First-principles data

| Compound | Space group | Functional | Result |
|---|---|---|---|
| C12H12O6P2Pb | C2/c | r²SCAN+rVV10 | distance between the nearest hydrogen and oxygen atoms 1.02 Å; distance between the nearest hydrogen and carbon atoms 1.08 Å; minimum C–C interatomic distance 1.39 Å; distance between the nearest phosphorus and oxygen atoms 1.51 Å; distance between the nearest lead and oxygen atoms 2.54 Å |
| Nb4PtS8 | P63/mmc | r²SCAN | distance between the nearest niobium and sulfur atoms 2.45 Å; distance between the nearest platinum and sulfur atoms 2.47 Å |
| TcNaCsBr6 | P-31c | r²SCAN+rVV10 | distance between the nearest technetium and bromine atoms 2.52 Å; distance between the nearest sodium and bromine atoms 2.89 Å; distance between the nearest cesium and bromine atoms 3.55 Å |
| Ag2Cr3TaS8 | P2/m | r²SCAN | distance between the nearest chromium and sulfur atoms 2.38 Å; distance between the nearest tantalum and sulfur atoms 2.44 Å; distance between the nearest silver and sulfur atoms 2.69 Å |
| Rh2GeBi | Pmc21 | r²SCAN | distance between the nearest rhodium and germanium atoms 2.37 Å; distance between the nearest rhodium and bismuth atoms 2.68 Å |
| Ag4Pt | R-3m | r²SCAN | minimum Ag–Ag interatomic distance 2.85 Å; minimum Pt–Pt interatomic distance 2.85 Å |
| IrMnLaGe2 | I-4m2 | r²SCAN | distance between the nearest iridium and germanium atoms 2.51 Å; distance between the nearest manganese and germanium atoms 2.51 Å; distance between the nearest lanthanum and germanium atoms 3.22 Å |
| Pd2Ca5Ge | I4/mcm | r²SCAN | minimum Pd–Pd interatomic distance 2.69 Å; distance between the nearest calcium and palladium atoms 3.01 Å; distance between the nearest calcium and germanium atoms 3.24 Å |
| LaCu2Al3 | P6/mmm | r²SCAN | distance between the nearest copper and aluminum atoms 2.59 Å; distance between the nearest lanthanum and copper atoms 3.15 Å |
| ReMnPb2O6 | I4mm | r²SCAN+U | distance between the nearest rhenium and oxygen atoms 1.77 Å; distance between the nearest manganese and oxygen atoms 2.01 Å; distance between the nearest lead and oxygen atoms 2.46 Å |
| Bi2AgMgBa | I-4m2 | r²SCAN+rVV10 | distance between the nearest silver and bismuth atoms 2.93 Å; distance between the nearest magnesium and bismuth atoms 2.93 Å; distance between the nearest barium and bismuth atoms 3.71 Å |
| HgCaP2O7 | P-1 | r²SCAN | distance between the nearest phosphorus and oxygen atoms 1.51 Å; distance between the nearest mercury and oxygen atoms 2.30 Å; distance between the nearest calcium and oxygen atoms 2.36 Å |
| AuRb3H6 | I4/mmm | r²SCAN | distance between the nearest gold and hydrogen atoms 1.63 Å; distance between the nearest rubidium and hydrogen atoms 2.76 Å |
| Fe2Sr3O8 | R-3m | r²SCAN+U | distance between the nearest iron and oxygen atoms 1.70 Å; distance between the nearest strontium and oxygen atoms 2.41 Å |
| RaGa2SiS6 | P1 | r²SCAN | distance between the nearest silicon and sulfur atoms 2.12 Å; distance between the nearest gallium and sulfur atoms 2.24 Å; distance between the nearest radium and sulfur atoms 3.51 Å |
| InAc2NaTe4 | P2/m | r²SCAN+rVV10 | distance between the nearest actinium and tellurium atoms 3.32 Å; distance between the nearest sodium and tellurium atoms 3.37 Å; distance between the nearest indium and tellurium atoms 3.40 Å |
| Ta4Ti4Ba3O21 | C2/c | r²SCAN | distance between the nearest titanium and oxygen atoms 1.84 Å; distance between the nearest tantalum and oxygen atoms 1.90 Å; distance between the nearest barium and oxygen atoms 2.75 Å |
| SrZnNiP2O8 | P-1 | r²SCAN+U | distance between the nearest phosphorus and oxygen atoms 1.51 Å; distance between the nearest zinc and oxygen atoms 1.93 Å; distance between the nearest nickel and oxygen atoms 2.00 Å; distance between the nearest strontium and oxygen atoms 2.53 Å |
| La2CuAl | P21/m | r²SCAN | distance between the nearest copper and aluminum atoms 2.40 Å; distance between the nearest lanthanum and copper atoms 2.81 Å |
| ordered EuI0.5Br1.5 | P63mc | r²SCAN+rVV10 | distance between the nearest europium and bromine atoms 3.01 Å; distance between the nearest europium and iodine atoms 3.23 Å |
| AgBaS5 | C2/c | r²SCAN+rVV10 | minimum S–S interatomic distance 2.02 Å; distance between the nearest silver and sulfur atoms 2.38 Å; distance between the nearest barium and sulfur atoms 3.21 Å |
| Ga3Ru | P42/mnm | r²SCAN | distance between the nearest ruthenium and gallium atoms 2.43 Å |
| Ga4Cu2NiY | R-3m | r²SCAN | distance between the nearest copper and gallium atoms 2.47 Å; distance between the nearest nickel and gallium atoms 2.50 Å; distance between the nearest yttrium and gallium atoms 2.98 Å |
| Al9Pd2Sc3 | Immm | r²SCAN | distance between the nearest palladium and aluminum atoms 2.53 Å; minimum Al–Al interatomic distance 2.54 Å; distance between the nearest scandium and aluminum atoms 3.00 Å |
| PtIr2Ni | I-4m2 | r²SCAN | minimum Ir–Ir interatomic distance 2.68 Å; distance between the nearest nickel and iridium atoms 2.68 Å; distance between the nearest nickel and platinum atoms 2.68 Å |
| AgY4Te3 | Cmmm | r²SCAN+rVV10 | distance between the nearest silver and yttrium atoms 2.94 Å; distance between the nearest yttrium and tellurium atoms 3.05 Å |
| BiCa4NTe | Cmcm | r²SCAN+rVV10 | distance between the nearest calcium and nitrogen atoms 2.39 Å; distance between the nearest calcium and bismuth atoms 3.21 Å; distance between the nearest calcium and tellurium atoms 3.26 Å |
| SnSc2K2Se6 | C2/m | r²SCAN+rVV10 | distance between the nearest tin and selenium atoms 2.70 Å; distance between the nearest scandium and selenium atoms 2.71 Å; distance between the nearest potassium and selenium atoms 3.26 Å |
| PuOF | P4/nmm | r²SCAN+U | distance between the nearest plutonium and oxygen atoms 2.35 Å; distance between the nearest plutonium and fluorine atoms 2.57 Å |
| HgPtPu | Cmcm | r²SCAN | distance between the nearest platinum and mercury atoms 2.79 Å; distance between the nearest plutonium and platinum atoms 2.92 Å |
| Zr3MgAs4 | Cmmm | r²SCAN | distance between the nearest magnesium and arsenic atoms 2.72 Å; distance between the nearest zirconium and arsenic atoms 2.73 Å |
| Na2LiCdBr5 | Cmc21 | r²SCAN+rVV10 | distance between the nearest lithium and bromine atoms 2.45 Å; distance between the nearest cadmium and bromine atoms 2.71 Å; distance between the nearest sodium and bromine atoms 2.95 Å |